spinel CdCr2O4 (Fd-3m), no spin; DFT-r2SCAN; energy relative to the ferromagnetic start: 2441 meV per Cr atom
KCr3O8 (C2/m), without spin polarization; DFT-PBE; energy relative to the ferromagnetic start: 267.4 meV per Cr atom
CrSBr (Pmmn), spins alternating (110) planes; DFT-PBEsol (remark: doubtful: it includes the strain energy of another functional's geometry); energy relative to the ferromagnetic start: 51.80 meV per Cr atom
CuAl2-type CrSb2 (I4/mcm), spins alternating (110) planes; DFT (LDA) (remark: doubtful: it includes the strain energy of another functional's geometry); energy relative to the ferromagnetic start: 7.99 meV per Cr atom
AgCrS2 (R3m), spins antiparallel between neighbouring (10-10) planes; DFT-PBE (remark: doubtful: it includes the strain energy of another functional's geometry); energy relative to the ferromagnetic start: 25.39 meV per Cr atom
NiAs-type CrSb, spins antiparallel between neighbouring (10-10) planes; DFT-PBE (remark: doubtful: it includes the strain energy of another functional's geometry); energy relative to the ferromagnetic start: 85.14 meV per Cr atom
AuInCr4S8 (F-43m), without spin polarization; DFT-r2SCAN (remark: doubtful: it includes the strain energy of another functional's geometry); energy relative to the ferromagnetic start: 1409 meV per Cr atom
CrSi (P63/mmc), spins alternating (11-20) planes; DFT-PBEsol (remark: doubtful: it includes the strain energy of another functional's geometry); energy relative to the ferromagnetic start: 5.06 meV per Cr atom